formula & system & method & shortest Ge–Ge bond length [angstrom] & largest bonded Ge–Ge distance [angstrom] \\
\hline
Ge(111) surface with each outermost Ge atom capped by one Cl atom & surface Ge atom (bonded to 4 Ge; 2.9 Å below the surface's top heavy atom; one of 9 alike) & r²SCAN+rVV10 & 2.44 & 2.45 \\